We ran GGA-PBEsol on tetragonal CaRhBi2 (space group P4/nmm) (wavelength: 633, thickness: 10) and found that its CIELAB b* is 13, its CIE 1976 a,b chroma is 14, its solar absorptivity of a planar surface is 32 %, its daylight transmittance at a film thickness of 10 nm is 37 %, its energy width of the hyperbolic regime is 0.15 eV and its ΔR between polarizations at 633 nm is 16 points.